* monoclinic ZrO₂ [No. 14], Cr incorporated on the Zr sublattice (Cr(Zr)), charge -2, spin 2, about C1 symmetry, nucleus: Cr with 4 O at 1.98 to 2.12 Å, part of the defect and with the most spin: PBEsol on HSE06 geometries (remark: not checked against measurements) quadrupole coupling eQVzz/h of ⁵³Cr -7.14 MHz
* zinc blende Si₀.₅Ge₀.₅, Cr interstitial defect (Crᵢ), an ordered alloy, charge +1, spin 5/2, about Td symmetry, nucleus: Cr with 4 Si at 2.51 Å and 6 Ge at 2.81 to 2.82 Å, part of the defect and with the most spin: r²SCAN on HSE06 geometries (remark: not checked against measurements) quadrupole coupling eQVzz/h of ⁵³Cr 0.00 MHz